{"compound": "the reaction Mo(CH2CHCH2)4* → Mo(CH2CHCH2)3(CH2CHCH)* + H* on Mo(110) precovered with 11.4 O per nm²", "system": "1.75 nm² cell", "method": "rev-vdW-DF2", "remark": "this method missed its lab check on clean surfaces' barriers; the layer has a lower arrangement that the search missed; the layer rearranges into a higher form than its reference, and a lower one may exist; a lower path may have been missed", "energy barrier for the surface reaction from the adsorbed initial state [eV]": 1.45, "TS energy vs. gas-phase reactant [eV]": 0.40}